1. YScN₂ (P4/mmm, tetragonal), free holes: r²SCAN+SOC (remark: The undoped crystal's own electrons and holes change the coefficient by 10 μV/K or more up to 10¹⁹ per cm³ at 600 K and up to 10¹⁹ at 900 K, and the second set's often at heavier doping and lower temperature too. Those values, of which some even have their sign reversed, hang on the gap, and on giving electrons and holes the same relaxation time. r2SCAN usually makes a gap too narrow. HSE06 gives these bands a gap of 0.97 eV) 600 K Seebeck coefficient when doped to 1e+18 carriers per cubic centimeter 55 μV/K, 600 K Seebeck coefficient when doped to 1e+19 carriers per cubic centimeter 383 μV/K, 600 K Seebeck coefficient when doped to 1e+20 carriers per cubic centimeter 222 μV/K, 600 K Seebeck coefficient when doped to 1e+21 carriers per cubic centimeter 88 μV/K
2. K2AgSb (Cmcm), electrons: r²SCAN+SOC 600 K Seebeck coefficient when doped to 1e+18 carriers per cubic centimeter -504 μV/K, 600 K Seebeck coefficient when doped to 1e+19 carriers per cubic centimeter -309 μV/K, 600 K Seebeck coefficient when doped to 1e+20 carriers per cubic centimeter -139 μV/K, 600 K Seebeck coefficient when doped to 1e+21 carriers per cubic centimeter -82 μV/K
3. Cs₆OCl₄ (R3̄c, rhombohedral), electron transport: HSE06+SOC 600 K Seebeck coefficient when doped to 1e+18 carriers per cubic centimeter -469 μV/K, 600 K Seebeck coefficient when doped to 1e+19 carriers per cubic centimeter -274 μV/K, 600 K Seebeck coefficient when doped to 1e+20 carriers per cubic centimeter -107 μV/K
4. K2Zn(NH2)4 (P-1), holes: HSE06+SOC 600 K Seebeck coefficient when doped to 1e+18 carriers per cubic centimeter 713 μV/K, 600 K Seebeck coefficient when doped to 1e+19 carriers per cubic centimeter 515 μV/K, 600 K Seebeck coefficient when doped to 1e+20 carriers per cubic centimeter 318 μV/K, 600 K Seebeck coefficient when doped to 1e+21 carriers per cubic centimeter 132 μV/K
5. Ag2ZnGeS4 (Pmn21), holes: r²SCAN+SOC (remark: The undoped crystal's own electrons and holes change the coefficient by 10 μV/K or more up to 10¹⁸ per cm³ at 900 K, and the second set's often at heavier doping and lower temperature too. Those values hang on the gap, and on giving electrons and holes the same relaxation time. r2SCAN usually makes a gap too narrow. HSE06 gives these bands a gap of 1.89 eV) 600 K Seebeck coefficient when doped to 1e+18 carriers per cubic centimeter 657 μV/K, 600 K Seebeck coefficient when doped to 1e+19 carriers per cubic centimeter 459 μV/K, 600 K Seebeck coefficient when doped to 1e+20 carriers per cubic centimeter 269 μV/K, 600 K Seebeck coefficient when doped to 1e+21 carriers per cubic centimeter 114 μV/K
6. K₃B₆O₁₀Cl (KBOC) (R3m, rhombohedral), free holes: r²SCAN+SOC (remark: The holes are so heavy that they may hop rather than move in bands, which the calculation assumes) 600 K Seebeck coefficient when doped to 1e+18 carriers per cubic centimeter 858 μV/K, 600 K Seebeck coefficient when doped to 1e+19 carriers per cubic centimeter 660 μV/K, 600 K Seebeck coefficient when doped to 1e+20 carriers per cubic centimeter 462 μV/K, 600 K Seebeck coefficient when doped to 1e+21 carriers per cubic centimeter 266 μV/K
7. ilmenite-type zinc metasilicate (R3̄, rhombohedral), free holes: HSE06+SOC 600 K Seebeck coefficient when doped to 1e+18 carriers per cubic centimeter 852 μV/K, 600 K Seebeck coefficient when doped to 1e+19 carriers per cubic centimeter 654 μV/K, 600 K Seebeck coefficient when doped to 1e+20 carriers per cubic centimeter 456 μV/K, 600 K Seebeck coefficient when doped to 1e+21 carriers per cubic centimeter 263 μV/K
8. Cd(OH)₂ (cadmium hydroxide) (Cm, monoclinic), free holes: r²SCAN+SOC 600 K Seebeck coefficient when doped to 1e+18 carriers per cubic centimeter 854 μV/K, 600 K Seebeck coefficient when doped to 1e+19 carriers per cubic centimeter 655 μV/K, 600 K Seebeck coefficient when doped to 1e+20 carriers per cubic centimeter 457 μV/K, 600 K Seebeck coefficient when doped to 1e+21 carriers per cubic centimeter 261 μV/K
9. Tl₃VS₄ (thallium vanadium sulfide) (I4̄3m, cubic), free holes: r²SCAN+SOC 600 K Seebeck coefficient when doped to 1e+18 carriers per cubic centimeter 805 μV/K, 600 K Seebeck coefficient when doped to 1e+19 carriers per cubic centimeter 607 μV/K, 600 K Seebeck coefficient when doped to 1e+20 carriers per cubic centimeter 409 μV/K, 600 K Seebeck coefficient when doped to 1e+21 carriers per cubic centimeter 216 μV/K
10. α-hafnium oxide phosphate, electron transport: HSE06+SOC 600 K Seebeck coefficient when doped to 1e+18 carriers per cubic centimeter -691 μV/K, 600 K Seebeck coefficient when doped to 1e+19 carriers per cubic centimeter -493 μV/K, 600 K Seebeck coefficient when doped to 1e+20 carriers per cubic centimeter -294 μV/K, 600 K Seebeck coefficient when doped to 1e+21 carriers per cubic centimeter -99 μV/K
11. ZnIn2TeS3 (P1), electrons: HSE06+SOC 600 K Seebeck coefficient when doped to 1e+18 carriers per cubic centimeter -381 μV/K, 600 K Seebeck coefficient when doped to 1e+19 carriers per cubic centimeter -193 μV/K, 600 K Seebeck coefficient when doped to 1e+20 carriers per cubic centimeter -65 μV/K
12. LuAlO₃ (LuAP) (I4/mcm, tetragonal), free holes: r²SCAN+SOC 600 K Seebeck coefficient when doped to 1e+18 carriers per cubic centimeter 874 μV/K, 600 K Seebeck coefficient when doped to 1e+19 carriers per cubic centimeter 676 μV/K, 600 K Seebeck coefficient when doped to 1e+20 carriers per cubic centimeter 478 μV/K, 600 K Seebeck coefficient when doped to 1e+21 carriers per cubic centimeter 281 μV/K